Compound; Space group; Case; Method; Work function [eV]
TiCu2Ga; Fm-3m; (110) surface, 8.4 Å film; PBEsol; 4.7
In8Sn3; C2/m; (100) slab, 5.1 Å thick film; r2SCAN; 4.2
Zr3N2; R-3c; (0001) surface, 10.4 Å film; LDA; 4.7
TaNb2WC4; R3m; (11-20) surface, 4.7 Å film; r2SCAN; 4.2